First-principles data

Task: estimate the PBEsol result for V5TaIr2 [P-4m2, No. 115].
Answer: c33 468.7 GPa, c44 104.8 GPa, Poisson's ratio from the Hill-averaged bulk and shear moduli 0.287, polycrystalline longitudinal sound velocity 5.901 km/s, S-wave velocity of the polycrystalline material 3.228 km/s and θD from the mean sound velocity 446.0 K

Task: estimate the PBEsol result for PtAu2Zn3 [P4/mmm] (on the lattice of NiAu2Zn3).
Answer: lowest zone-center optical phonon frequency (negative if imaginary) 64.70 1/cm

Task: estimate the PBEsol result for Rb2HgO2 [I4/mmm, No. 139] (-1% (110) biaxial strain).
Answer: strain-induced change in total energy 1.324 meV/atom and mean biaxial stress (tension positive) -0.795 GPa

Task: estimate the r²SCAN result for V2Cr3 [I4/mmm, No. 139] (-0.5% (110) biaxial strain).
Answer: lattice constant a 2.879 angstrom, length of lattice vector c 14.38 angstrom, density 7.183 g cm⁻³, ⟨dNN⟩ 2.459 angstrom, minimum first-shell distance around Cr 2.429 angstrom and first-shell Cr bond distance (max.) 2.534 angstrom

Task: estimate the HISS+SOC result for Hg4SSe3 [P3m1] (remark: doubtful: the gap is so narrow that the bands may be crossed or inverted).
Answer: calculated VBM–CBM gap 0.12 eV

Q: What does r²SCAN give for La4C4S3O [Cm, No. 8]?
A: The mh* (harmonic average over directions) is 2.510 m_e and the maximum zone-centre vibrational frequency of the computational cell is 1903 1/cm.

Q: What does HSE06 give for Cu3Zn2Al [Cmmm]?
A: The cell volume per atom is 13.0 A^3/atom.

Task: estimate the PBEsol result for Pb3Se4 [Pbam, No. 55].
Answer: lattice constant a 7.808 angstrom, b-axis lattice constant 11.62 angstrom, length of lattice vector c 4.328 angstrom, density 7.928 g cm⁻³ and ⟨dNN⟩ 2.887 angstrom

Task: estimate the r²SCAN result for Lu2OSeF2 [R-3m, No. 166] (keeping the La2OSeF2 lattice) (remark: without LO-TO splitting).
Answer: top zone-centre optical mode 526 1/cm

Q: What does MACE-MPA-0 (machine-learned potential) give for Zn2PbO4 [Cmmm]?
A: The bulk modulus B is 129 GPa.

Task: estimate the AK13 result for MgHgS2 [R-3m] (remark: doubtful).
Answer: mh* (harmonic average over directions) 1.133 m_e

Task: estimate the SCAN+rVV10 result for Zr2AuGa [I4/mmm].
Answer: DOS within ~0.2 eV of EF 0.797 states/eV per atom and ⟨vF⟩ 4.581 10⁵ m/s